First-principles data

formula, symmetry, case, theory, remark, result
GaAl7N8, Cm, "Re on Al's site, an ordered alloy, on the 4b site with 4 N neighbours at a mean 1.89 Å", r²SCAN, -, "closest rhenium–nitrogen distance, charge state +1 1.92 Å; Re off-site displacement, q = +1 0.25 Å; closest rhenium–nitrogen distance, charge state 0 2.00 Å; Re off-site displacement, q = 0 0.39 Å; closest rhenium–nitrogen distance, charge state -1 2.08 Å; Re off-site displacement, q = -1 0.20 Å"
amorphous indium-gallium oxide (1:2 In:Ga), -, "O atom (bonded to 1 In and 2 Ga; 2.68 Å from the defect) at interstitial H (charge +1; as a hydroxyl; nearest metals Ga at 2.4 Å, Ga at 2.5 Å, In at 2.5 Å, Ga at 2.6 Å and In at 2.8 Å)", r²SCAN, such values missed their lab check; a learned potential made the glass, ¹⁷O quadrupole coupling constant (C_Q) 5.59 MHz; η (EFG) 0.31
amorphous In-Ga-Zn oxide (In:Ga:Zn = 2:1:2), -, "O atom (bonded to 2 In, 1 Ga and 1 Zn at 1.85 to 2.58 Å), defect-free, quenched sample 6", HSE06 on r²SCAN geometries, such values missed their lab check; a learned potential made the glass, ¹⁷O quadrupole coupling constant (C_Q) 3.79 MHz
intergranular diffusion of Ta along the Σ5 (210)[001] symmetrical tilt boundary in fcc Ir, -, -, RPBE, the same calculation in r2SCAN missed its lab check, substitutional Ta energy relative to the most stable Ta site there 0.00 eV; energy of the Ta_Ir–V_Ir pair relative to the most stable Ta state there 1.08 eV; excess energy of interstitial or interstitialcy Ta over the most favorable Ta state there 1.49 eV
α-alumina, -, "Mo in an interstitial position (Mo_i), total magnetic moment 1 μB for q = +5 and 2 μB for q = +4", DD-r²SCAN, the same atoms are lower as another defect; an unsure charge correction, "ΔQ (+5/+4) 1.02 amu^½ Å; largest atom displacement on changing charge state, +5/+4 0.09 Å"
"aqueous conversion of [Ca(SO4)(H2O)7] (square antiprismatic, singlet, ligand bound by 1 sulfuryl O) to [Ca(SO4)(H2O)6] (capped trigonal prismatic, singlet, ligand bound by 1 sulfuryl O)", -, "balanced by liquid water; ligand, in any protonation state: sulfate", LC-ωPBE-D3(BJ)/SMD//B3LYP-D4 with no outer waters, not checked against measurements, standard Gibbs free energy change at 25 °C -10.0 kJ/mol
monolayer boron phosphide on a polar monolayer of α-In2Se3-type Ga2Se3, -, "2×2 on √3×√3 cells, rotated by 30°, the polar layer strained to fit, the polar layer's dipole towards boron phosphide, which lies on its fourfold side", rev-vdW-DF2, not checked against measurements; sensitive to the choice of valence shells, layer-layer binding energy 15.57 meV/Å^2; interlayer separation measured between the facing planes of atoms 3.630 Å
a-InGaZnO (In:Ga:Zn = 2:3:1), -, "Ga atom (bonded to 4 O; 3.57 Å from the defect) at interstitial H (charge -1; as H on metal; nearest metals Zn at 1.7 Å, Zn at 2.0 Å, In at 2.4 Å, In at 2.8 Å and Ga at 3.6 Å)", r²SCAN, "not checked against measurements; a learned potential made the glass; usually not the lowest form at this charge; includes a lasting rearrangement of the glass; without the cell's charged background, about 0.2 eV higher per unit of positive charge; with the core hole its sign may differ", "initial-state ΔBE(Ga 1s) vs. the Ga mean in the defect-free film -0.26 eV; ΔE_B(Ga 1s, initial state) with respect to the same site in the defect-free cell -0.08 eV"
hydroxylated (001) surface of anatase TiO2 with 4.7 terminal OH groups per nm², -, "Ti atom (in Cl2HOTi; bonded to O and 2 Cl, and to 2 O of the surface) of the adsorbed product of the step O-TiCl3* + H2O → O-TiCl2(OH)* + HCl (earlier: TiCl4 binds at O-H and loses Cl as HCl), adsorbed at a surface density of 0.78 × 10¹⁴ per cm²", PBEsol ΔSCF on r²SCAN+rVV10 geometries, "its lab check passed, but had no case like this; the real surface's full reconstruction is left out; the product may have lower forms; less sure for a transition metal in a compound", titanium 2p3/2 core-electron binding energy shift (ΔCEBE) from the same level in the substrate -0.12 eV
α-cristobalite SiO2(101) with a single-silanol density of 4.9 nm⁻², -, "band of the Si-O stretch of OH bonded to Ga and Si (mixed with the Si-O stretch of OH bonded to Hf and Si; one mode per cell) at the reacting site after the step Ga-O-H* + HfCl4 → Ga-O-HfCl3* + HCl (earlier: GaMe3 binds at O-H and loses Me as CH4, then H2O replaces the grafted group's Me with OH, releasing CH4 (twice)), 1.6 nm² supercell", GGA-PBEsol, another conformer than in r2SCAN+rVV10; the product may have lower forms, average length of the stretching bonds 1.683 Å
germanium-I, -, "substitutional Al atom next to a substitutional As atom (Al_Ge–As_Ge), lowest formation energy configuration for each q", DD-r²SCAN, -, "relaxation volume in charge state 0 2.9 Å3; rate of change of formation energy with (001) in-plane biaxial tensile strain at charge 0 -17 meV/%; minimum ∂E_form/∂ε over orientations, uniaxial tension along [110] with lateral relaxation, charge state 0 -10 meV/%; rate of change of the formation energy with uniaxial-stress tensile strain along [110], q = 0, highest value over orientations -7 meV/%"
Ru (ruthenium), "P63/mmc, hexagonal", "decohesion at a (0001) layer of selenium atoms substituting for ruthenium, Γ_Se = 3.95 nm⁻² (1 per 4 primitive 2D cells), cell charge q = 0, cleaved between atomic planes spaced by 2.13 Å", RPBE on rescaled r²SCAN geometries, the same calculation in r2SCAN missed its lab check, "segregation energy per Se atom from the bulk to the relaxed fracture surface (negative for an embrittler) -2.71 eV; change in relaxed work of separation ΔW_sep/W_sep,0 relative to the pure crystal -34.5 %"
gas-phase oxidative addition TaHCp2 + PH3 → TaH2(PH2)Cp2, -, -, PW6B95-D3(BJ)//ωB97X-D3(BJ), the same calculation in ωB97M-V missed its lab check on transition metals' reaction enthalpies; strong spin-orbit coupling is left out, enthalpy change from reactants to products at 298 K -146.5 kJ/mol
GaF3(01-12) at its sixfold site, -, "reaction Ga* + F* + SiBr4(g) → GaBr* + SiFBr3(g) at a top Ga atom (originally bonded to 6 F), 2.01 nm² cell", HSE06-D3(BJ)//r²SCAN+rVV10, not checked against measurements, reaction energy of the ligand uptake step -0.86 eV
hexagonal lanthanum oxide, -, "Co interstitial migration, path: the lowest for long-range travel within one plane, charge +1", HSE, the supercell may bias an open shell's anisotropy; not checked against measurements, "lowest principal value of the migration dipole tensor, P_saddle − ⟨P_ground⟩ with the ground state averaged over its orientations (positive when it dilates the lattice) 6.5 eV; middle eigenvalue of ΔP = P_saddle − ⟨P_ground state⟩, with ⟨ ⟩ the average over orientations (positive for lattice expansion) 8.9 eV; highest principal value of the activation elastic dipole tensor (saddle point minus orientation-averaged ground state, positive for expansion) 15.7 eV"
cubic diamond (carbon), -, "substitutional N atom next to a substitutional N atom (N_C–N_C), charge +1, spin 1/2, about D3d symmetry, nucleus: C with 1 N at 1.48 Å and 3 C at 1.53 to 1.55 Å, 1.48 Å from the atom with the most spin, mean of 6 alike", HSE, -, smallest-magnitude principal value of the ¹³C hyperfine tensor -10.6 MHz; principal ¹³C hyperfine coupling constant of intermediate magnitude -14.0 MHz; ¹³C hyperfine principal value A_zz (largest in magnitude) -15.0 MHz; core contribution to A_iso(¹³C) 1.60 MHz